r²SCAN+rVV10 gives AgTe2Se4 (P-1) a V$_{zz}$ at the Ag nucleus of -6.20 ×10²¹ V/m² and an Ag quadrupolar asymmetry parameter η$_{Q}$ of 0.29.

DFT-r2SCAN gives YTa2CrC4 (Cmcm) a g(E$_{F}$) of 0.25 per eV per atom.

r²SCAN+U predicts that NiSeO2 (P1) has a mean atomic volume of 14.4 A^3/atom.

r²SCAN+U+rVV10 predicts that RbVI3 (P63cm) has an average partial charge on rubidium by Bader partitioning of 0.86 e, an average partial charge on vanadium by Bader partitioning of 1.22 e and an average partial charge on iodine by Bader partitioning of -0.69 e.

r²SCAN+rVV10 predicts that thallium praseodymium terbium sulfide (Tl$_{3}$Pr$_{2}$TbS$_{6}$) (C2/m, no. 12) has a Bader volume averaged over Tl sites of 30.3 Å^3, a Bader volume averaged over Pr sites of 19.8 Å^3, a Bader volume averaged over Tb sites of 16.4 Å^3 and a Bader volume averaged over S sites of 30.3 Å^3.

DFT-r2SCAN predicts that Fe$_{2}$CoPd$_{5}$ intermetallic (Pbam, no. 55) has an orbital-resolved DOS at E$_{F}$ for Fe 3d (eV⁻¹ per Fe atom) of 0.50, an orbital-resolved DOS at E$_{F}$ for Co 3d (eV⁻¹ per Co atom) of 0.57 and an orbital-resolved DOS at E$_{F}$ for Pd 4d (eV⁻¹ per Pd atom) of 0.26.

r²SCAN+U predicts that rubidium radium uranium oxide (Rb$_{2}$RaU$_{2}$O$_{7}$) (I4/mmm, no. 139) has a Rb 4p orbital occupancy per atom of 5.9, an occupied Rb 4p band center relative to the valence band maximum of -10.50 eV, a U 6d orbital occupancy per atom of 1.7, an occupied U 6d band center relative to the valence band maximum of -3.77 eV, a U 5f orbital occupancy per atom of 2.6 and an occupied U 5f band center relative to the valence band maximum of -1.52 eV.

DFT-r2SCAN predicts that scandium hafnium rhodium germanide (Sc$_{2}$HfRh$_{3}$Ge$_{3}$) (Amm2, no. 38) has a calculated E$_{gap}$ of 0.00 eV.

r²SCAN+U gives Rb$_{2}$U(PO$_{4}$)$_{2}$ (P$\bar{3}$, no. 147) a distance to the convex hull of 0.0 meV per atom and a mass per unit volume of 4.14 g cm⁻³.

DFT-r2SCAN predicts that nickel aluminum antimonide (Ni$_{9}$Al$_{2}$Sb) (P4/mmm, no. 123) has an E$_{form}$ of -0.32 eV atom⁻¹.

r²SCAN+rVV10 shifted to the HSE06 gap gives lithium barium neptunium telluride (LiBaNpTe$_{3}$) (Cmcm, no. 63) a long-wavelength limit of the optical refractive index n$_{∞}$ of 2.64, an ion-clamped dielectric constant of 6.97, a n at 589 nm of 2.78, a Δn(λ → ∞) of 0.142, a 589 nm birefringence of 0.252 and a lowest photon energy with direct absorption coefficient α$_{dir}$ ≥ 1 μm⁻¹ of 1.66 eV.

r²SCAN shifted to the HSE06 gap gives SrCaSn intermetallic (F$\bar{4}$3m, no. 216) a long-wavelength limit of the optical refractive index n$_{∞}$ of 3.17, an ion-clamped dielectric constant of 10.0, a n at 589 nm of 3.46, a lowest photon energy with direct absorption coefficient α$_{dir}$ ≥ 1 μm⁻¹ of 1.06 eV, a calculated E$_{onset}$ − E$_{g}$ of 0.01 eV and a lowest photon energy with direct absorption coefficient α$_{dir}$ ≥ 10 μm⁻¹ of 1.38 eV.